{"compound": "Ga8P5As3", "space_group": "P1, triclinic", "system": "sulfur substituting for arsenic (SAs) (site 3 of 3), 1/6 substitution", "method": "GGA-PBEsol", "remark": "doubtful", "substitution energy [eV]": 0.3}
{"compound": "TiNbCN", "space_group": "C2/m, monoclinic", "system": "tin substituting for titanium (SnTi) (next to 5 C and 1 N), 1/12 substitution", "method": "r²SCAN", "substitution energy [eV]": 6.7}
{"compound": "MgCd2HgSe4", "space_group": "I-42m, tetragonal", "system": "silver substituting for magnesium (AgMg), 1/4 substitution", "method": "r²SCAN", "substitution energy [eV]": 3.3}
{"compound": "TaMo3", "space_group": "P-1", "system": "Nb substituting for Mo (site 3 of 4), 1 in 24", "method": "GGA-PBEsol", "substitution energy [eV]": 0.0}
{"compound": "In5AlP4As2", "space_group": "Pm, monoclinic", "system": "mercury substituting for aluminum (HgAl), 1/4 substitution", "method": "PBEsol+D3(BJ)", "remark": "doubtful: it includes the strain energy of another functional's geometry", "substitution energy [eV]": 1.5}
{"compound": "LaSc3Al8", "space_group": "Cm, monoclinic", "system": "titanium substituting for scandium (TiSc) (next to 12 Al, 3 La and 1 Sc), 1/9 substitution", "method": "r2SCAN+SOC", "substitution energy [eV]": 0.9}
{"compound": "GeBi4Te7", "space_group": "P-3m1, trigonal", "system": "chlorine substituting for tellurium (ClTe) (site 2 of 4), 1/21 substitution", "method": "rVV10", "substitution energy [eV]": -0.6}
{"compound": "CdHg3Se4", "space_group": "Pmn21, orthorhombic", "system": "iodine substituting for selenium (ISe) (site 1 of 3), 1/16 substitution", "method": "r²SCAN", "substitution energy [eV]": 0.2}
{"compound": "Ta3V2CN4", "space_group": "P-6m2, hexagonal", "system": "zirconium substituting for tantalum (Zr(Ta)) (site 1 of 2), 1/12 substitution", "method": "r²SCAN", "substitution energy [eV]": 0.4}
{"compound": "Au8AgZn5", "space_group": "I-4, tetragonal", "system": "indium substituting for zinc (InZn) (site 1 of 2), 1/10 substitution", "method": "GGA-PBEsol", "remark": "doubtful", "substitution energy [eV]": 0.3}
{"compound": "TaZn7", "space_group": "Fm-3m, cubic", "system": "aluminum substituting for zinc (AlZn) (next to 12 Zn), 1/28 substitution", "method": "r2SCAN+SOC", "substitution energy [eV]": 0.0}
{"compound": "MgSeO4", "space_group": "Pnma, orthorhombic", "system": "hydrogen substituting for oxygen (HO) (site 3 of 3), 1/32 substitution", "method": "r²SCAN", "substitution energy [eV]": 3.6}
{"compound": "Ge5Si7", "space_group": "Pm, monoclinic", "system": "carbon substituting for germanium (CGe) (site 1 of 5), 1/10 substitution", "method": "GGA-PBEsol", "substitution energy [eV]": 1.3}
{"compound": "GeSi2C2Sn", "space_group": "Pmm2, orthorhombic", "system": "boron substituting for carbon (BC) (next to 4 Si), 1/8 substitution", "method": "GGA-PBEsol", "substitution energy [eV]": 0.4}
{"compound": "BeO", "space_group": "P42/mnm, tetragonal", "system": "ruthenium substituting for beryllium (RuBe), 1/16 substitution", "method": "GGA-PBEsol", "remark": "doubtful: the cell isn't fully relaxed", "substitution energy [eV]": 9.7}
{"compound": "La2YSb2", "space_group": "P4/mbm, tetragonal", "system": "tin substituting for antimony (SnSb), 1/16 substitution", "method": "GGA-PBEsol", "substitution energy [eV]": 0.6}
{"compound": "RbGaPH", "space_group": "P3m1, trigonal", "system": "cesium substituting for rubidium (CsRb), 1/9 substitution", "method": "HSE", "remark": "doubtful: it includes the strain energy of another functional's geometry", "substitution energy [eV]": 0.1}
{"compound": "Hf5Se4", "space_group": "I4/m, tetragonal", "system": "sulfur substituting for selenium (SSe), 1/12 substitution", "method": "BEEF-vdW", "remark": "doubtful: it includes the strain energy of another functional's geometry", "substitution energy [eV]": -0.5}
{"compound": "Nb2W2S5Se3", "space_group": "Pm, monoclinic", "system": "tellurium substituting for selenium (TeSe) (site 1 of 3), 1/6 substitution", "method": "r2SCAN+D3(BJ)-ATM", "substitution energy [eV]": 0.9}
{"compound": "gamma-TiAl", "space_group": "P4/mmm, tetragonal", "system": "antimony substituting for titanium (SbTi), 1/16 substitution", "method": "SCAN+rVV10", "remark": "doubtful: it includes the strain energy of another functional's geometry", "substitution energy [eV]": 0.9}
{"compound": "SrMg2Sn4", "space_group": "P-1, triclinic", "system": "gallium substituting for tin (GaSn) (site 4 of 4), 1/16 substitution", "method": "r2SCAN+SOC", "remark": "doubtful: it includes the strain energy of another functional's geometry", "substitution energy [eV]": -0.1}
{"compound": "CaMn2SnO6", "space_group": "R3, rhombohedral", "system": "indium substituting for tin (InSn), 1/4 substitution", "method": "GGA-PBEsol", "substitution energy [eV]": 0.0}
{"compound": "inverse Heusler Mn2CoGa", "system": "chromium substituting for manganese (CrMn) (next to 4 Co and 4 Mn), 1/16 substitution", "method": "PET-OMat-S (machine-learned potential)", "substitution energy [eV]": 0.3}
{"compound": "Cd5ZnSe3Te3", "space_group": "P3m1, trigonal", "system": "phosphorus substituting for tellurium (PTe) (site 2 of 3), 1/9 substitution", "method": "HSE", "remark": "doubtful: it includes the strain energy of another functional's geometry", "substitution energy [eV]": 2.1}